compound  space group  system  functional  remark  surface energy [J/m²]
Zn₄HgS₄Se  #44  (100) face, thickness t = 7.8 Å  PBEsol+D3(BJ)  doubtful: it includes the strain energy of another functional's geometry  0.77